Simulation summary

r2SCAN+D4 run on AgCO2 (C2/m) finished: enthalpy of formation = -0.86 eV/atom; vs expt.: Ag2C2O4 (P21/c): formation enthalpy -669 kJ/mol, or -0.867 eV/atom
r2SCAN+rVV10 run on LiICl4 (P-1) finished: enthalpy of formation = -0.94 eV/atom
r2SCAN+rVV10 run on SrThBr6 (Pmma) finished: enthalpy of formation = -2.11 eV/atom
r2SCAN run on Cs2KTlF6 (Fm-3m) finished: enthalpy of formation = -2.69 eV/atom
HSE06+D3 run on WO2I2 (Imm2) finished: enthalpy of formation = -1.17 eV/atom
r2SCAN run on CaScMg6B4 (P3m1) finished: enthalpy of formation = -0.25 eV/atom
r2SCAN run on Sr4NiHg (F-43m) finished: enthalpy of formation = -0.08 eV/atom
HSE06 run on Sr4CaO(O2)4 (I4/mmm) finished: enthalpy of formation = -2.02 eV/atom